Calculated properties

SbGaSe2Te in C2/m; PBE+D3(BJ); density of states N(E) averaged over approximately EF ± 0.2 eV 0.310 states/eV per atom
Cs2FCl in R-3m, neutral fluorine-site vacancy, -1.2% biaxial strain in the (0001) plane of the ordered structure, 28-atom supercell; DFT-PBEsol; largest on-site spin moment 0.017 μB
ordered Mg0.5Zn0.5O in R-3m, neutral magnesium-site vacancy, biaxially strained by -1.5% in the (0001) plane ({111} in cubic notation), cell of 28 atoms; r2SCAN+D4; net μ_spin per cell 2 μB; largest on-site spin moment 0.182 μB
La2NP in R-3m, +1% biaxial strain in the (0001) plane ({111} of the parent cubic lattice); DFT-r2SCAN (remark: doubtful); density of states N(E) averaged over approximately EF ± 0.4 eV 0.090 states/eV per atom
MgCd3, (111) film, about 10 Å thick, with Zn for the outermost Cd; DFT-PBE (remark: doubtful); density of states N(E) averaged over approximately EF ± 0.2 eV 0.484 states/eV per atom
InGaAs2 in P3m1, (11-20) surface, 8.4 Å film; optB88-vdW; calculated direct gap Eg,dir 1.131 eV [observed: Ga0.5In0.5As (alloy, F-43m): band gap 0.72 eV (polycrystal, 300 K, direct, n = 5e16 to 2.5e18 cm-3, photoconductivity)]
(001) ordered Ge0.5Si0.5O2 surface in C2, film 19.0 angstroms in thickness; DFT-PBEsol; surface formation energy 1.27 J/m²
Ti2NbN3 in I4/mmm, (001) surface, 6.4 Å film; DFT-PBEsol; surface formation energy 1.59 J/m²
ordered Mg0.5Zn0.5Br0.75Cl1.25 in P1; DFT (LDA) (remark: doubtful); harmonic mean of the directional hole effective masses 1.323 m₀
(110) FeNiZnSn surface in P4mm, film 8.6 angstroms in thickness; DFT-PBE; mean nearest-neighbour (NN) spacing 2.529 angstrom; film thickness (nucleus to nucleus) 7.322 angstrom; shortest nearest-neighbor distance 2.461 angstrom
MgCd4ZnSe6 in Pm; MACE-MPA-0 (machine-learned potential); formation enthalpy -0.75 eV/atom
rhombohedral Bi; DFT-PBEsol (remark: doubtful); density of states N(E) averaged over approximately EF ± 0.2 eV 0.069 states/eV per atom